Within PET-OMat-S (machine-learned potential), triclinic Ta$_8$Ag$_3$Au (P1) is found to have a polycrystalline shear wave velocity of 1.806 km s⁻¹ and a θ$_D$^el of 230.1 K.

Within HSE06, a (100) surface slab of ZrTiAg (thickness ≈ 9 Å, Hg substituted for the outermost Ag) is found to have a calculated band gap E$_g$ of 0.0 eV.

A Pd-on-Al substitution in cubic TaCo$_2$Al (Fm$\bar{3}$m) (1/8 substitution) was studied in MACE-MPA-0 (machine-learned potential), where its substitutional energy equals 0.8 eV.

A Si-on-Sn substitution in orthorhombic Ba$_5$In$_2$Sn (Fmmm) (1/4 substitution) was studied in HSE06, where its substitutional energy equals 1.2 eV.

orthorhombic TaWMo$_2$(010) surface (Imm2) (9.0 Å thick) was studied in PBEsol, where its work function φ equals 4.7 eV.

monoclinic Ba$_6$ZnIn$_3$Ge$_4$ (C2) was studied in r²SCAN, where its volume equals 34 Å³/atom.

Within B3PW91, Mn substituting for Ge in ZrGeO4 (I41/a) (25% Mn) is found to have a calculated maximum bandgap in the neighbourhood of the Fermi energy of 3.382 eV, a calculated electronic gap between occupied and empty levels of 3.382 eV, a net spin magnetisation per cell of 3 μB and a highest spin magnetic moment among all atomic sites of 2.802 μB.

HfZrVTe6 (R3) was studied in r²SCAN+D3(BJ)-ATM, where its electronic density of states near the Fermi level (within about 0.4 eV) equals 0.458 states/eV per atom, its degree of spin polarisation around E$_F$ equals 54.34 % and its highest spin magnetic moment among all atomic sites equals 2.034 μB.

hexagonal ordered InP$_{0.5}$As$_{0.5}$(11$\bar{2}$0) surface (P$\bar{6}$m2) (9.7 Å thick) was studied in HSE06, where its calculated band gap E$_g$ equals 0.0 eV.

Within PET-OMat-S (machine-learned potential), a neutral Cu vacancy defect in trigonal RuNiCuAl$_3$ (P3m1) (36-atom cell, chemical potentials of the pure elements) is found to have a defect formation energy of 0.3 eV.

A neutral Bi-on-Rh antisite defect in monoclinic RhAu$_2$Bi$_4$ (C2/m) (28-atom cell, chemical potentials of the pure elements) was studied in BEEF-vdW (remark: doubtful: it includes the strain energy of another functional's geometry), where its defect formation energy equals 2.4 eV.

Within PBEsol, tetragonal W$_6$Mo(101) surface (I4/mmm) (9.4 Å thick) is found to have an electronic density of states near the Fermi level (within about 0.2 eV) of 0.787 states/eV per atom.